First-principles data

When Na2PdC2 (P-3m1, no. 164) (-2% (0001) biaxial strain) is calculated with GGA-PBEsol, the strain normal to the (0001) plane is 0.191 %.
When CdCl2 (R-3m, no. 166) (+2% (0001) biaxial strain) is calculated with PBE+D3(BJ), the strain normal to the (0001) plane is -1.998 %.
We ran r²SCAN on Mg2ZnO3 (P3m1) (-2.4% biaxial strain in the (0001) plane) and found that its strain normal to the (0001) plane is 2.599 %.
We ran PBE+D3(BJ) on TaMoS2Se2 (P-6m2, no. 187) (-1% (0001) biaxial strain) and found that its strain normal to the (0001) plane is 0.307 %.
We ran r²SCAN on ZrWN2 (P-6, no. 174) (-1% (0001) biaxial strain) and found that its strain normal to the (0001) plane is 0.530 %.
When Al2Cu (P-3m1, no. 164) (+1.2% (0001) biaxial strain) is calculated with GGA-PBE, the strain normal to the (0001) plane is -0.633 %.
When ordered InAl0.5Ga0.5O3 (R3, no. 146) (-1% (0001) biaxial strain) is calculated with GGA-PBEsol, the strain normal to the (0001) plane is 0.830 %.
We ran GGA-PBEsol on ScLuO3 (P3m1, no. 156) (+2.4% (0001) biaxial strain) and found that its strain normal to the (0001) plane is -2.733 %.